At the HSE level, Ca2MoO5 (C2, no. 5) shows a ΔHf of -2.61 eV atom⁻¹. At the r2SCAN+rVV10 level, CuHg2BS4 (I-4, no. 82) shows a ΔHf of -0.32 eV atom⁻¹.